Computed values

We ran PET-OMAD-S (machine-learned potential) on the (010) surface of Rb2TiBr4I2 (C2/m) (3.7 Å film) and found that its γ$_{surf}$ is 0.08 J m-2.
When the (1 0 0) LaCo$_{2}$P$_{2}$ surface (P4/nmm) (6.0 Å film) is calculated with r²SCAN (remark: doubtful), the γ$_{surf}$ is 1.29 J m-2.
When the (1 0 0) YAl$_{3}$O$_{6}$ surface (C2/c) (9.6 Å film) is calculated with GGA-PBEsol, the γ$_{surf}$ is 2.00 J m-2.
We ran DFT-LDA on the (1 0 0) KAgInCl$_{6}$ surface (C2) (3.5 Å film) (remark: doubtful: it includes the strain energy of another functional's geometry) and found that its γ$_{surf}$ is 0.24 J m-2.